DFT results

We ran PW6B95-D3(BJ)//ωB97X-D3(BJ) on the gas-phase protolysis Pt(MeCp)(CH3)3 + CH3SH → Pt(CH3S)(MeCp)(CH3)2 + CH4 (remark: the same calculation in ωB97M-V missed its lab check on activation energies) and found that its ΔH‡(298 K) relative to separated reactants on the singlet surface is 131.2 kJ/mol. When an S atom (bonded to O and 2 Cl) of intact adsorbed SOCl2 on a-HfO$_{2}$ with OH coverage of 6.7 nm⁻² (adsorption density 0.84 nm⁻²) is calculated with HSE06 ΔSCF on r2SCAN+rVV10 geometries (remark: its lab check passed, but had no case like this; one small patch, and a learned potential made the glass; at best metastable, as a reacted form is lower; less sure, as electrons probably drifted into a level that the hole pulls down), the BE(S 2p3/2) relative to E$_{vac}$ of the surface prior to adsorption (single-line experimental calibration) is 172.82 eV.